DFT results

formula & system & theory & remark & detachment energy of selenium as a free atom, with the charge state staying at +2 [eV] \\
\hline
O-deficient site (V_O) with added Se close to the a-Al$_2$O$_3$/a-InGaZnO$_4$ interface & 0.2 angstroms inside the InGaZnO$_4$ (amorphous) from interface 1 & HISS & one site in one model; a lower structure may be missing; its depth differs with its charge; not checked against measurements & 1.37 \\